Computed values

According to LDA (VWN), W₄Ag [I4/mmm] has a density of electronic states g(E) within roughly 0.2 eV on either side of the Fermi level of 0.898 states/eV per atom. At the PBEsol level, RhAl₇ [P4/mmm] (remark: without LO-TO splitting) shows a highest phonon wavenumber at q = 0 (without LO–TO splitting) of 356 1/cm. According to HSE06, SrCdZn2Sn [Imm2] has a density of electronic states g(E) within roughly 0.2 eV on either side of the Fermi level of 0.313 states/eV per atom. At the optB88-vdW level, NaInW₂O₈ (sodium indium tungstate) [P3̄m1] shows a mh* (harmonic average over directions) of 2.768 m₀. At the HSE06 level, Tl₂LiIrCl₆ [I4/m] shows a theoretical bandgap of 2.93 eV. At the LDA level, CuGa₃P₂Se₂ [P4̄m2] shows an E_form of -0.42 eV/atom. At the PBEsol+DMFT level, NbHgI₄ [C2/m] shows a largest long-lived d-shell local moment in the paramagnetic state of 0.569 μ_B, a maximum short-time (τ = 0) d-shell moment of 1.844 μ_B and a quasiparticle mass renormalisation of 1.411. According to LDA, Ga₂Te₅ (digallium pentatelluride) [I4/m] (+1.5% strain applied along the [100] axis) has a lowest optical phonon frequency at Γ (imaginary shown as negative) of 62.25 1/cm. According to LDA, Cs₂AsBr₅ [I4mm] has a theoretical bandgap of 2.54 eV. According to PBEsol, Na₂GeMoN₄ [I4̄] (-0.8% strain applied along the [001] axis) has a theoretical Eg (direct) of 1.966 eV. At the PBEsol level, Ti₂In [Cmcm] (remark: without LO-TO splitting) shows a highest phonon wavenumber at q = 0 (without LO–TO splitting) of 268 1/cm. According to r2SCAN, GaBP2 [P-4m2] (at 8 GPa) has a mean atomic volume of 14.7 Å3/atom. At the HSE06 level, IrAsTe [P2₁3] shows a theoretical Eg (direct) of 2.040 eV. According to rVV10, Zr₂TeSe₃Cl₄ [Cm] has a largest normal-mode wavenumber at the simulation cell's Brillouin-zone center of 286.8 1/cm and an alloy formation enthalpy from the C2/m parent compounds ZrSe₂Cl₂ and ZrTe₂Cl₂ of -7.016 meV atom⁻¹. According to WC, VGaF₆ [R3̄] has a net magnetic moment μ of 0.25 μB per atom. At the SevenNet-0 (machine-learned potential) level, InB₄N₂As₃ [R3m] shows an E_form of 0.15 eV/atom. According to PBEsol, HfSn2GeO8 [Cmm2] has an effective mass of electrons of 0.27 m₀. At the r2SCAN+rVV10+SOC level, HfNF [R-3m] shows a mh* (harmonic average over directions) of 1.371 m₀. According to r2SCAN, GaAl₂N₃ [I4/mmm] (-2.4% isotropic strain within the (001) plane) has a (001) out-of-plane strain of 2.229 %. According to HSE06, WV3C4 [Amm2] has a mean atomic volume of 11.5 Å3/atom. At the TASK level, PbHg2MgTe4 [I-4] shows a theoretical bandgap of 1.38 eV. At the HISS level, Nb4Ir [I4/m] shows a theoretical bandgap of 0.00 eV. According to HSE06, YPtAl [P6̄2m] (remark: doubtful: the average over energy may be far from the value at the Fermi level itself, and can even change the other way) has a density of electronic states g(E) within roughly 0.2 eV on either side of the Fermi level of 0.486 states/eV per atom. According to r2SCAN+SOC, CsB3S5 [P1] has an effective mass of electrons of 1.11 m₀.